DFT results

PBEsol predicts that Al$_{2}$In$_{3}$P$_{3}$Sb$_{2}$ (Imm2, orthorhombic) (+1% uniaxial strain along [100], other dimensions held) has a directionally averaged hole effective mass (harmonic mean) of 0.125 mₑ, a strain energy per atom of 0.888 meV/atom and a uniaxial stress (+ tensile, − compressive) of 1.078 GPa.

r2SCAN predicts that In$_{3}$N$_{6}$Sc$_{2}$Y (Cm, monoclinic) (remark: doubtful) has a directionally averaged hole effective mass (harmonic mean) of 0.701 mₑ.

r²SCAN+D3(BJ) gives C$_{2}$H$_{7}$N$_{3}$O$_{2}$ (P$\bar{1}$, triclinic) (remark: doubtful) a directionally averaged hole effective mass (harmonic mean) of 3.456 mₑ.

r2SCAN gives C$_{2}$Mg (P4$_{2}$/mnm, tetragonal) (-1.5% biaxial strain in the (100) plane) a directionally averaged hole effective mass (harmonic mean) of 1.396 mₑ, a strain energy per atom of 1.405 meV/atom and a ⟨σ$_{∥}$⟩ (tension positive) of -1.130 GPa.

PBEsol predicts that LaO$_{4}$Ta (I4$_{1}$/a, tetragonal) (at 10 GPa) has a directionally averaged hole effective mass (harmonic mean) of 2.059 mₑ.

rSCAN predicts that BeMg$_{3}$S$_{2}$Se$_{2}$ (R3m, rhombohedral) (-1.5% biaxial strain in the (10-10) plane) has a directionally averaged hole effective mass (harmonic mean) of 0.652 mₑ.

vdW-DF-C09 gives Bi2CN2O2 (P-3m1) a directionally averaged hole effective mass (harmonic mean) of 0.980 mₑ.

optPBE-vdW gives brookite (O$_{2}$Ti) (+3.6% shear strain between [001] and [100]) a directionally averaged hole effective mass (harmonic mean) of 1.541 mₑ. When unstrained O2Ti (anatase, I41/amd) is measured, the hole mass is 0.8 m_e (298 K).

r2SCAN gives GeN$_{4}$SiZr (Imma, orthorhombic) (-0.5% biaxial strain in the (001) plane) (remark: doubtful) a directionally averaged hole effective mass (harmonic mean) of 0.690 mₑ.

rVV10 predicts that C$_{14}$H$_{8}$O$_{2}$ (P2$_{1}$/c, monoclinic) (remark: doubtful) has a directionally averaged hole effective mass (harmonic mean) of 5.853 mₑ.

r²SCAN+D3(BJ) gives C16H11BrO (P21/c) (at 3 GPa) (remark: doubtful: the cell isn't fully relaxed) a directionally averaged hole effective mass (harmonic mean) of 2.697 mₑ.

rev-vdW-DF2 predicts that I$_{4}$Te (I4$_{1}$/amd, tetragonal) (+2.4% biaxial strain in the (001) plane, other dimensions held) has a directionally averaged hole effective mass (harmonic mean) of 1.567 mₑ, a strain energy per atom of 3.238 meV/atom and a ⟨σ$_{∥}$⟩ (tension positive) of 0.510 GPa.

PBEsol gives As$_{6}$CdSb$_{2}$Si$_{4}$Zn$_{3}$ (P1, triclinic) a directionally averaged hole effective mass (harmonic mean) of 0.123 mₑ.

r²SCAN+rVV10 predicts that MgAlInSiO6 (R3) has a directionally averaged hole effective mass (harmonic mean) of 2.066 mₑ.

r2SCAN gives CsRbAgBi (Ama2) (remark: doubtful) a directionally averaged hole effective mass (harmonic mean) of 4.137 mₑ.

PBEsol+D3(BJ) gives Ne (Im$\bar{3}$m, cubic) (remark: doubtful) a directionally averaged hole effective mass (harmonic mean) of 7.407 mₑ.

r²SCAN+D3(BJ) predicts that C$_{16}$H$_{12}$N$_{8}$Se$_{2}$ (P$\bar{1}$, triclinic) (remark: doubtful) has a directionally averaged hole effective mass (harmonic mean) of 4.048 mₑ.

GLLB-SC predicts that orthorhombic tridymite (O$_{2}$Si) (C222$_{1}$, orthorhombic) (+1.8% shear strain between [001] and [100]) (remark: doubtful) has a directionally averaged hole effective mass (harmonic mean) of 2.908 mₑ.

optB88-vdW gives CsIrS2 (R3m) a directionally averaged hole effective mass (harmonic mean) of 0.945 mₑ, a Voigt–Reuss–Hill shear modulus of 41.14 GPa, a Hill-averaged Young's modulus of 104.5 GPa, a C$_{11}$ of 152.1 GPa and a C$_{12}$ of 53.35 GPa.

MS1 gives GeS2 (Ibam) a directionally averaged hole effective mass (harmonic mean) of 2.162 mₑ.

PBEsol+U+SOC gives HOY (F$\bar{4}$3m, cubic) (on the lattice of LaOH) a directionally averaged hole effective mass (harmonic mean) of 1.707 mₑ.

MGGAC gives K2Se5 (C2/m) (at 4 GPa) a directionally averaged hole effective mass (harmonic mean) of 0.415 mₑ.

PBEsol gives Sc3Ga2N5 (I-4m2) (-2.4% biaxial strain in the (001) plane) a directionally averaged hole effective mass (harmonic mean) of 0.935 mₑ, a strain energy per atom of 9.042 meV/atom and a ⟨σ$_{∥}$⟩ (tension positive) of -4.713 GPa.

PBEsol predicts that Al$_{4}$As$_{4}$GaInP$_{2}$ (Cm, monoclinic) (on the lattice of InGaAl4Sb4P2) (remark: doubtful: the gap is so narrow that the bands may be inverted) has a directionally averaged hole effective mass (harmonic mean) of 0.072 mₑ.